indium gallium oxide (amorphous, 1 In per 2 Ga), In atom (with a share of the trapped electrons; neighbours O at 2.09, 2.13, 2.17 and 2.32 Å; nearest metal Ga at 2.59 Å; 1.65 Å from the defect) at an O vacancy (charge 0; the missing O was bonded to 3 In and 1 Ga; nearest metals In at 1.7 Å, Ga at 2.1 Å, In at 2.3 Å, In at 2.4 Å and Ga at 3.0 Å); r²SCAN ΔSCF (remark: not checked against measurements; a learned potential made the glass); E_B(In 3d) − ⟨E_B(In 3d, defect-free film)⟩: -0.36 eV